Computed values

r2SCAN+rVV10 run on bare Mo(110), Co atom (bonded to 5 C, and to 4 Mo of the surface) of intact adsorbed CoCp2, coverage 0.89 per nm² (remark: partly dissociated, with a bond stretched by over 18%) finished: smallest bond length d(Co–C) = 1.93 Å, longest Co-C bond distance = 2.21 Å, d_min(Co_ads–Mo_surf) = 2.34 Å, d_max(Co–Mo_surf) = 2.88 Å, Δz above the uppermost heavy atom of the adsorbate-free surface = 1.8 Å